Simulation summary

With TM, we obtain for ZrVAs2 in P63mc (remark: not the ground state) a net moment of 0.45 μB/atom.

With PBEsol, we obtain for LaSn2 in P-3m1 (on the lattice of SrSn2) a resistivity times mean free path, ρλ (in the basal plane) of 11.56 10⁻¹⁶ Ω m² and a resistivity times mean free path, ρλ (along c) of 13.27 10⁻¹⁶ Ω m².

With WC, we obtain for AlB3N4 in P-4m2, #115 (uniaxially strained by +1.5% along [110]) an energy relative to the unstrained cell of 2.236 meV/atom and a uniaxial stress, positive in tension of 7.080 GPa.

Calculations on Sc4AlGa3 in Cm (at 20 GPa) with LDA yield a density of states within about 0.2 eV of the Fermi level of 1.065 states/eV per atom.